Simulation summary

transition-state theory on rev-vdW-DF2//r2SCAN+rVV10 run on bare W(110) slab, reaction Hf(MeCp)2Me(OMe) → C14H19HfO* + H* (by C-H scission; Hf(MeCp)2Me(OMe) = methoxo(methyl)bis(methylcyclopentadienyl)hafnium) at a full inhibitor layer of acetic acid (bound by AcOH → C2H3O2* + ½ H2; 7.4 per nm²), less one molecule per cell,, 1.48 nm² surface unit cell, gas-phase pressure of 10 Pa (remark: not checked against measurements; a product has no bond to the surface, and might desorb; an unconfirmed saddle; with estimated vibrations) finished: log10 of the reverse rate constant in s⁻¹ at 250 °C = 1.9
TASK run on V_O–2H complex near the interface of a-Al2O3 on a-InGa3Zn2O8, a-InGa3Zn2O8 side of interface 1, d = 2.6 Å (remark: one site in one model; shallow levels aren't counted; the passivant doesn't stay bonded at the defect; includes a wider rearrangement of the stack; its depth differs with its charge) finished: stable charge state at the VBM of amorphous InGa3Zn2O8 = 4 e, q at E_F = E_CBM of amorphous InGa3Zn2O8 = 2 e
DFT (r2SCAN) run on MoP (P-6m2), WC-type structure, in tension along [2-1-10], other stresses relaxed (remark: this method missed its lab check) finished: ideal strength in tension (first peak of the true stress vs. strain curve) = 25.0 GPa, ideal strength to Young's modulus ratio = 0.083
rev-vdW-DF2 on r2SCAN+rVV10 geometries run on Li single atom on freestanding graphene with a V_6 hole (one C6 ring removed) edged by 6 substitutional N atoms (remark: the same calculation in r2SCAN+rVV10 missed its lab check) finished: maximum binding energy over all sites, relative to the free atom (positive = bound) = 4.63 eV, energy of the most strongly bound site measured from the adatom state on the pristine sheet = -3.32 eV